DFT results

Task: estimate the r2SCAN meta-GGA result for a (0 1 0) slab of Nb₂IrPdSi₂ (Pmc2₁, #26) (14.6 Å film).
Answer: E_surf 2.82 J m-2

Task: estimate the r2SCAN+D3(BJ) result for an isolated sheet of Bi₂Sb₂STe₅ (P2/m, #10) (2 layers).
Answer: calculated lowest direct bandgap 0.713 eV

Q: What does vdW-DF-cx give for a (1 1 0) slab of TlInF₃ (C2/m, #12) (16.7 Å film)?
A: The electron affinity (EA) is 3.47 eV.

Task: estimate the DFT-LDA result for HgP₂ (Pna2₁, #33).
Answer: electron effective mass m* 0.23 m_0

Task: estimate the GGA-PBEsol result for a (101̄0) slab of Sc₃ZnN (R3̄c, #167) (3.5 Å film).
Answer: E_vac − EF 3.02 eV

Task: estimate the SG4 result for La3PdPtGe2 (C2/c).
Answer: calculated bandgap energy 0.00 eV

Task: estimate the HISS+SOC result for BaScCuTe₃ (P2₁/m, #11).
Answer: electron effective mass m* 0.45 m_0

Task: estimate the HSE06+D3(BJ) result for a sheet of W3Mo2S5Se5 (Cm) (2 layers) (remark: doubtful).
Answer: ionization potential (IP) 5.44 eV

Q: What does r2SCAN meta-GGA give for neutral La_{Ca} in CaLaCo₄ (F4̄3m, #216) (24-atom cell)?
A: The average nearest-neighbor outward relaxation at the defect site is 0.053 Å and the maximum atomic displacement in the host lattice is 0.072 Å.

Task: estimate the DFT-LDA result for a (1 0 0) slab of Ti₂NbVO₈ (Imm2, #44) (9.8 Å film).
Answer: magnetization M 0.16 μ_B/atom

Task: estimate the rev-vdW-DF2 result for YAsO (Cm, #8).
Answer: D(E) averaged from about 0.4 eV below to about 0.4 eV above EF 0.150 states/eV per atom

Q: What does rSCAN give for As_{Se} (next to 1 Bi and 5 Sb) in Bi₂Sb₄Se₃Te₆ (P1, #1) (1 in 6) (remark: doubtful: it includes the strain energy of another functional's geometry)?
A: The substitution energy is 1.22 eV.

Q: What does r2SCAN meta-GGA give for the (010) surface of Zr2Ta3Si4 (P21/c) (6.8 Å film)?
A: The mean nearest-neighbour (NN) spacing is 2.566 Å, the film thickness measured between the outermost atomic centers is 5.588 Å and the shortest interatomic contact is 2.485 Å.

Task: estimate the r2SCAN meta-GGA result for NiCu₅ (Amm2, #38).
Answer: lattice constant a 4.125 Å, unit-cell edge length b 2.518 Å, unit-cell parameter c 12.99 Å, volumetric mass density 9.264 g/cm³, mean nearest-neighbour (NN) spacing 2.490 Å and shortest interatomic contact 2.480 Å

Q: What does optB88-vdW give for a vanadium atom occupying a molybdenum lattice site in MoCuAl₄ (P4/mmm, #123) (1 in 4)?
A: The D(E) averaged from about 0.4 eV below to about 0.4 eV above EF is 0.556 states/eV per atom, the electron spin polarization in an energy window around EF is 3.28 % and the largest local magnetic moment (spin contribution) is 1.129 μ_B.

Task: estimate the HSE06 hybrid DFT result for Sc₂VC₂ (C2/c, #15).
Answer: calculated bandgap energy 0.00 eV